Computed values

According to PBE+D3, a neutral O monovacancy (next to 1 Ga and 3 In) in Al1 Ga1 In2 O6 [P-6m2] (vs. pure elements, 30 atoms/cell) (remark: doubtful: it includes the strain energy of another functional's geometry) has a formation energy of 4.26 eV. According to revPBE, S substituting for N (site 2 of 7) in Y3Sc2Al2N7 [R3m] (1 in 21) (remark: doubtful: it includes the strain energy of another functional's geometry) has a substitution energy of -0.08 eV. According to PBE, a (0001)-oriented surface of hexagonal lanthanum oxide (12.1 Å slab) (remark: doubtful: it includes the strain energy of another functional's geometry) has a surface energy of 0.59 J/m². According to PBE+D3(BJ), a sheet of InGaSSe [R3m] (3 layers) has a cleavage energy of 0.31 J/m². At the MACE-MPA-0 (machine-learned potential) level, Ge1 O8 Sn3 [I-42m] shows a highest zone-centre vibration of the computed cell of 705.0 cm⁻¹. At the MACE-MPA-0 (machine-learned potential) level, substitutional Zn on the Co site in cobalt ditelluride [Pnnm] (sublattice concentration 1/8) shows a substitution energy of 0.77 eV. At the PBEsol level, Al4 Mg5 N8 Zn1 [P1] shows a volume of 11.1 Å³ per atom. According to rSCAN, a slab cut parallel to the (11-20) plane of C1 S1 Si1 Zn1 (about 8 Å thick, orientation given in the ordered crystal's axes, with tellurium in place of the outermost sulfur) has an electron affinity of 3.88 eV.